Calculated properties

Ge2Sb2Te5 in Cm, neutral Ge vacancy (site 1 of 2), 36-atom cell, from the pure elements by DFT (LDA) (remark: doubtful: it includes the strain energy of another functional's geometry) => formation energy 0.80 eV
S1 Se1 W1 in No. 156, neutral S antisite on the Se site (SSe) (site 4 of 4), 36-site supercell, all Δμ = 0 relative to the elemental phases by PET-MAD-S 1.6 (machine-learned potential) (remark: doubtful: it includes the strain energy of another functional's geometry) => formation energy -0.63 eV
Ga1 Li1 S1 Se1 in No. 156, neutral native Ga interstitial ($\mathrm{Ga_{i}}$), 36-site supercell, all Δμ = 0 relative to the elemental phases by SevenNet-l3i5 (machine-learned potential) => formation energy 1.25 eV
As1 Nb2 P1 in No. 44, neutral Nb monovacancy (VNb) (next to 2 As and 4 P), -0.75% biaxial strain in the (001) plane ({001} in the parent tetragonal cell), 36-atom supercell, referenced to the pure elements by SevenNet-l3i5 (machine-learned potential) => formation energy 2.44 eV
Ni1 Pd1 Si2 in No. 31, neutral Si monovacancy (VSi) (site 2 of 2), 32-site supercell, all Δμ = 0 relative to the elemental phases by DFT-PBE => formation energy 1.20 eV
Nb1 O8 Ta1 Y2 in No. 5, neutral O monovacancy (VO) (site 3 of 4), 24-site supercell, all Δμ = 0 relative to the elemental phases by DFT-PBE => formation energy 6.25 eV
Al1 Ga1 In2 S6 in No. 146, neutral H interstitial defect ($\mathrm{H_{i}}$), 30-site supercell, all Δμ = 0 relative to the elemental phases by DFT (LDA) (remark: doubtful: it includes the strain energy of another functional's geometry) => formation energy 0.73 eV
Al1 Ga1 P2 in No. 115, neutral Ga monovacancy (VGa) (site 2 of 2), 24-site supercell, all Δμ = 0 relative to the elemental phases by revPBE+D3 (remark: doubtful: it includes the strain energy of another functional's geometry) => formation energy 4.59 eV